Simulation summary

r²SCAN+U gives ferrous molybdate (#2) a density of 5.33 g/cm³ and an energy above competing phases of 6 meV/atom. Experiment gives FeMoO4 (β (MnMoO4 type, monoclinic), C2/m) a density of 4.368 g/cm³ (X-ray density).
r²SCAN+rVV10 predicts that Sn<sub>3</sub>Co<sub>2</sub>Te<sub>3</sub> (R-3) has a density of 7.56 g/cm³, an energy above competing phases of -26 meV/atom and a cohesive energy of 3.73 eV/atom. When CoSn1.5Te1.5 (alloy, trigonal, R-3) is measured, the density is 7.5 g/cm³ (calculated from X-ray cell).
r²SCAN predicts that HgTa<sub>4</sub>Te<sub>2</sub> (I4/mmm) has a density of 11.11 g/cm³, a cohesive energy of 5.45 eV/atom and a states at Fermi level of 0.69 per eV per atom.
r²SCAN gives Ta<sub>5</sub>B<sub>6</sub> (Cmmm) a density of 13.76 g/cm³, an energy above competing phases of -1 meV/atom, a cohesive energy of 7.84 eV/atom and a states at Fermi level of 0.23 per eV per atom.
r²SCAN+rVV10 gives α-cuprous tetrachloroaluminate a density of 2.75 g/cm³, an energy above competing phases of 7 meV/atom and a cohesive energy of 3.63 eV/atom.
r²SCAN+D4 gives As<sub>4</sub>S<sub>30</sub> (P1) a density of 2.19 g/cm³ and an energy above competing phases of 34 meV/atom.
r²SCAN gives HgRh<sub>2</sub>Ca<sub>2</sub> (Immm) a density of 7.54 g/cm³, an energy above competing phases of 52 meV/atom, a cohesive energy of 3.56 eV/atom and a states at Fermi level of 0.50 per eV per atom.
r²SCAN gives Al<sub>6</sub>Cu<sub>7</sub>Ni (R-3m) a density of 6.34 g/cm³, an energy above competing phases of 26 meV/atom, a cohesive energy of 4.11 eV/atom and a states at Fermi level of 0.18 per eV per atom.
r²SCAN gives Zr2Al3Si (P63/mmc) a density of 4.77 g/cm³, an energy above competing phases of 138 meV/atom, a cohesive energy of 5.01 eV/atom and a states at Fermi level of 0.43 per eV per atom.
r²SCAN predicts that Ag2MgSiS4 (I-4) has a density of 3.80 g/cm³, an energy above competing phases of 5 meV/atom and a cohesive energy of 3.77 eV/atom.
r²SCAN predicts that Ti<sub>2</sub>CN<sub>4</sub> (I4/mmm) has a density of 2.55 g/cm³ and a cohesive energy of 6.20 eV/atom.
r²SCAN gives CaPoO<sub>3</sub> (R3c) a density of 6.37 g/cm³, an energy above competing phases of 21 meV/atom and a cohesive energy of 4.54 eV/atom.
r²SCAN gives ScAgSr<sub>4</sub>Te<sub>2</sub>O<sub>12</sub> (P-1) a density of 5.81 g/cm³, an energy above competing phases of -8 meV/atom and a cohesive energy of 5.02 eV/atom.
r²SCAN+rVV10 predicts that BaO (F-43m) has a density of 4.97 g/cm³, an energy above competing phases of 130 meV/atom and a cohesive energy of 5.24 eV/atom. When BaO (Fm-3m) is measured, the cohesive energy is 983 kJ/mol (298 K, standard enthalpy of atomisation). When BaO (rock salt, Fm-3m) is measured, the density is 5.992 g/cm³ (298 K, X-ray density).
r²SCAN+rVV10 gives K2Ba5F12 (P1) a density of 4.08 g/cm³, an energy above competing phases of 75 meV/atom and a cohesive energy of 5.13 eV/atom.
rev-vdW-DF2 predicts that bismuth selenide iodide (BiSeI) (P321) has a density of 6.32 g/cm³ and an energy above competing phases of 20 meV/atom. Experimentally, BiSeI (Pnma) has a density of 7.16 g/cm³ (298 K, X-ray).
HSE predicts that CuTmO<sub>2</sub> (P6<sub>3</sub>/mmc) has a density of 7.49 g/cm³ and an energy above competing phases of -10 meV/atom.
r²SCAN predicts that Zr<sub>3</sub>Ca<sub>4</sub>BaRb<sub>6</sub>O<sub>14</sub> (C2/m) has a density of 4.79 g/cm³, an energy above competing phases of 44 meV/atom and a cohesive energy of 5.35 eV/atom.
r²SCAN gives CaHf<sub>2</sub>C<sub>2</sub>N<sub>6</sub> (R-3m) a density of 5.92 g/cm³, an energy above competing phases of 7 meV/atom and a cohesive energy of 6.55 eV/atom.
r²SCAN+rVV10 gives MgW2O6 (P42/mnm) a density of 8.35 g/cm³ and a cohesive energy of 6.43 eV/atom.
r²SCAN+U gives CaNiO3 (P6322) a density of 4.00 g/cm³ and an energy above competing phases of 11 meV/atom.
r²SCAN+rVV10 predicts that TiLi<sub>4</sub>Se<sub>4</sub> (Pnma) has a density of 3.32 g/cm³, an energy above competing phases of 29 meV/atom and a cohesive energy of 3.82 eV/atom.
r²SCAN gives RhIrGe2 (Pmn21) a density of 11.88 g/cm³, an energy above competing phases of -4 meV/atom, a cohesive energy of 5.54 eV/atom and a states at Fermi level of 0.48 per eV per atom.
r²SCAN+rVV10 gives ordered Zr<sub>1.5</sub>Ti<sub>1.5</sub>Mo<sub>2</sub>Te<sub>1.5</sub>Se<sub>3.5</sub>S<sub>5</sub> (P3) a density of 5.00 g/cm³, a cohesive energy of 4.99 eV/atom and a states at Fermi level of 0.114 per eV per atom.
r²SCAN gives Os<sub>6</sub>Ru<sub>45</sub>W<sub>4</sub>Ca (P-6m2) a density of 13.83 g/cm³, an energy above competing phases of 61 meV/atom, a cohesive energy of 6.50 eV/atom and a states at Fermi level of 0.86 per eV per atom.
r²SCAN gives Pt<sub>5</sub>ScGe (P4/mmm) a density of 16.08 g/cm³ and a states at Fermi level of 0.30 per eV per atom.
r²SCAN+U gives Cu3CdO4 (Pm-3n) a density of 7.13 g/cm³ and an energy above competing phases of 58 meV/atom.
r²SCAN gives Re7CN2 (P63/mmc) a density of 18.93 g/cm³, an energy above competing phases of 24 meV/atom, a cohesive energy of 7.07 eV/atom and a states at Fermi level of 0.27 per eV per atom.
r²SCAN gives KLaVO4 (P4/nmm) a density of 5.02 g/cm³, an energy above competing phases of 30 meV/atom and a cohesive energy of 5.94 eV/atom.
r²SCAN gives Co4ZnAl3 (Im-3m) a density of 7.03 g/cm³, an energy above competing phases of 50 meV/atom, a cohesive energy of 4.26 eV/atom and a states at Fermi level of 0.25 per eV per atom.
r²SCAN predicts that CaFe3Ga2 (P6/mmm) has a density of 6.08 g/cm³, an energy above competing phases of 199 meV/atom, a cohesive energy of 3.73 eV/atom and a states at Fermi level of 0.51 per eV per atom.
r²SCAN+rVV10 gives Nb<sub>3</sub>I<sub>6</sub>F (Cmce) a density of 5.31 g/cm³, an energy above competing phases of 29 meV/atom and a cohesive energy of 3.93 eV/atom.